4H-carborundum [P6_3mc], nearest-neighbor B_C–Cl_C pair, 4H polytype, charge +1, spin 1/2, on the hexagonal site of C and the quasi-cubic site of C, about Cs symmetry, nucleus: Si with 3 C at 1.83 to 1.84 Å, 1 Cl at 2.49 Å and 3 Si at 2.61 to 2.62 Å, with the most spin; DFT-HSE06; net spin on the atom (in its Voronoi cell): 0.338 electrons; net s spin on the atom (in its PAW sphere): 0.020 electrons; net p spin on the atom (in its PAW sphere): 0.140 electrons; net d spin on the atom (in its PAW sphere): 0.016 electrons